DFT results

PBEsol ΔSCF on r2SCAN+rVV10 geometries predicts that a surface Ta atom (bonded to 5 N, and to S of the adsorbate; 0.6 Å below the adsorbate-free surface's top heavy atom) beside intact adsorbed BuSH on bare cubic TaN(100), distorted (coverage 0.65 per nm²) (remark: its lab check passed, but had no case like this; the thin slab distorts; the surface is metastable, as it has a lower form; the slab is probably too thin, so it may be 0.4 eV off) has a Ta 4f7/2 chemical shift referenced to the substrate's own Ta 4f7/2 line of -0.22 eV.